Crystal & Method & Remark & Density [g/cc] & E [GPa] & Average cation CN & Mean nearest-neighbour bond distance [Å] & per-atom formation energy [eV per atom] \\
\hline
amorphous Zn43In33Sn24 oxide & r2SCAN+rVV10 & a learned potential made the glass & 6.337 & 104 & 5.07 & 2.068 & -1.68 \\
non-crystalline In0.57Zn0.43O1.285 & r2SCAN+rVV10 & a learned potential made the glass & 6.412 & 99.3 & 4.97 & 2.099 & -1.67 \\